LAK gives oxygen on carbon's site in a stack of monoclinic HfO2(001) sandwiched between Ti3AlC(001) electrodes (2.1 Å into the electrode, measured from interface 1, bonded to 6×Ti, 7.5×10¹³/cm²) (remark: one site in one model; not checked against measurements) a formation energy at the electrode's Fermi level (against O2 molecules and graphite) of -3.46 eV. HSE06 predicts that O vacancy in amorphous Al2O3 stack with Mo(110) electrodes (1.1 Å from the terminating plane of the electrode at interface 1, local bonding 1 Al + 3 Mo, density per area 8.9×10¹³ cm⁻²) (remark: one site in one model; not checked against measurements) has a formation energy at the electrode's Fermi level (against O2 molecules) of 4.02 eV, a scavenging energy to move this site's O into the electrode (negative if favourable) (between the electrode's inner atoms) of 3.62 eV and an energy to move this site's O to the nearer interface (negative if favourable) of -0.13 eV.